Simulation summary

We ran rev-vdW-DF2 on Al4Se3S in P3m1 and found that its hole effective mass (harmonic mean over directions) is 0.461 m_0.
When PbZnTe2 in No. 166 is calculated with PET-OMat-S (machine-learned potential), the average volume per atom is 29.3 A^3/atom.
When PtSe2 in P-3m1 (on the lattice of PtS2) is calculated with PBE (remark: doubtful), the average Fermi velocity is 5.015 10⁵ m/s.
When SnSi3Ge4 in No. 215 (under biaxial strain of -0.75% in the (111) plane) is calculated with PBE, the calculated minimum direct band gap is 0.239 eV.
When TaPtS4 in P2/m is calculated with LDA, the average DOS within approximately ±0.2 eV of the Fermi level is 0.556 states/eV per atom.
When GaIn3O6 in No. 8 (under biaxial strain of +1.6% in the (001) plane) is calculated with PBE, the strain-induced change in total energy is 2.419 meV per atom and the mean in-plane stress σ∥ (positive = tensile) is 2.006 GPa.
We ran PBE0@PBE on a two-dimensional (2D) nanosheet of CdTeMoO6 (uniaxially strained in-plane by -3%, normal to a shortest lattice vector) and found that its calculated minimum direct band gap is 5.486 eV.
Measurements on CdS (F-43m) find an electronic permittivity of 5.27 (zincblende) and a refractive index of 2.5 (hawleyite, at 589 nm). We ran LDA on zinc-blende CdS in F-43m (remark: doubtful) and found that its average high-frequency dielectric constant is 6.867 and its orientationally averaged refractive index in the long-wavelength limit is 2.620.